Simulation summary

Within PBEsol ΔSCF on r2SCAN geometries, a Ti atom (bonded to 1 C at 2.15 Å, 2 O at 2.22 to 2.28 Å and 2 Al at 2.93 to 3.14 Å; bonded to the added O; in the electrode's outer plane) at interstitial O (1.2 Å outside the electrode's outer plane) in a stack of amorphous HfO2 film with Ti3AlC(001) top and bottom electrodes (remark: atoms' shifts narrowly missed their lab check; one small model of the interface; includes a wider rearrangement of the stack; the stack's own moments are left out) is found to have a Ti 2p CLS vs. the same atom with the defect absent of 0.31 eV, a ΔEB^initial(Ti 2p) vs. the same atom without the defect of 0.35 eV and a final-state contribution to the Ti 2p core-level shift relative to the same atom without the defect of -0.04 eV.

Within PBEsol ΔSCF on r2SCAN geometries, lutetium incorporated on the hafnium sublattice next to titanium incorporated on the hafnium sublattice (Lu(Hf)–Ti(Hf)) in baddeleyite-type HfO2 (charge -1, atom: Ti with 7 O at 1.83 to 2.41 Å, part of the defect) (remark: such values missed their lab check, which had only other elements) is found to have a ΔEB(Ti 2p) relative to Ti_Hf (q = 0) of -0.29 eV.

Within r2SCAN ΔSCF, titanium incorporated on the aluminum sublattice next to zinc incorporated on the aluminum sublattice (Ti(Al)–Zn(Al)) in 2H-AlN (charge 0, atom: Ti with 4 N at 1.87 to 1.94 Å, part of the defect) (remark: such values missed their lab check, which had only other elements) is found to have a ΔEB(Ti 2p) relative to Ti_Al (q = +1) of -0.70 eV, an initial-state Ti 2p binding-energy shift with respect to the Ti_Al defect with charge +1 of -0.68 eV and a final-state contribution to the Ti 2p core-level shift relative to Ti on the Al site in charge state +1 of -0.02 eV.

Within HSE06 ΔSCF on r2SCAN geometries, chromium incorporated on the titanium sublattice (Cr(Ti)) in tetragonal SrTiO3 (charge +2, atom: Ti with 6 O at 1.82 to 2.21 Å, 3.9 Å from the defect) (remark: such values missed their lab check, which had only other elements; metastable, as the same atoms form a lower defect) is found to have a ΔEB(Ti 2p) relative to the perfect crystal of -0.10 eV.

Within PBEsol ΔSCF on r2SCAN geometries, a Ti atom (bonded to 3 N at 2.01 to 2.09 Å, 2 O at 2.11 to 2.36 Å and 1 F at 2.56 Å; bonded to the added F; in the electrode's outer plane that the polarization points towards) at interstitial F (2.4 Å into the orthorhombic Hf0.5Zr0.5O2 from the electrode's outer plane that the polarization points towards) in a stack of TiN(111)/Hf0.5Zr0.5O2 (orthorhombic)/TiN(111) + 5.6 O/nm² (remark: atoms' shifts narrowly missed their lab check; one small model of the interface; the oxide has a head-to-head domain wall) is found to have a Ti 2p CLS vs. the same atom with the defect absent of -0.07 eV, a ΔEB^initial(Ti 2p) vs. the same atom without the defect of -0.08 eV and a final-state contribution to the Ti 2p core-level shift relative to the same atom without the defect of 0.01 eV.

Phosphorus incorporated on the silicon sublattice next to titanium incorporated on the hafnium sublattice (P(Si)–Ti(Hf)) in zircon-type HfSiO4 (charge +1, atom: Ti with 8 O at 2.01 to 2.43 Å, part of the defect) was studied in PBEsol ΔSCF on r2SCAN geometries (remark: such values missed their lab check, which had only other elements), where its ΔEB(Ti 2p) relative to Ti_Hf (q = 0) equals 0.40 eV.

Within PBEsol ΔSCF on r2SCAN geometries, a Ti atom (bonded to 4 N at 2.08 to 2.12 Å; 2.1 Å from the defect's centre; 2.1 Å into the electrode from the electrode's other outer plane) at an N vacancy (4.2 Å into the electrode from the electrode's outer plane) in a stack of TiN(001)/a-SiO2/TiN(001) stack with 1.7 extra O atoms per nm² (remark: atoms' shifts narrowly missed their lab check; one small model of the interface) is found to have a Ti 2p CLS vs. the same atom with the defect absent of -0.43 eV, a ΔEB^initial(Ti 2p) vs. the same atom without the defect of -0.40 eV and a final-state contribution to the Ti 2p core-level shift relative to the same atom without the defect of -0.03 eV.